Calculated properties

transition-state theory on r2SCAN+rVV10 run on methylated amorphous SiO2 (a model of SiOCH), with 2.8 Si-CH3 and 1.4 OH per nm², reaction O-H* + AlMe3 → O-AlMe2* + CH4 (AlMe3 = trimethylaluminium), 1.45 nm² cell, gas at 10 Pa (remark: this method missed its lab check on sticking probabilities; one patch of a glass that a learned potential made; the slab may have a lower form) finished: log10 of the net rate per site in s⁻¹ at 150 °C, ignoring competing reactions = 4.5, log10 of the net rate per site in s⁻¹ at 250 °C, ignoring competing reactions = 4.3, log10 of the net rate per site in s⁻¹ at 350 °C, ignoring competing reactions = 3.9, log10 of the net rate per site in s⁻¹ at 450 °C, ignoring competing reactions = 3.4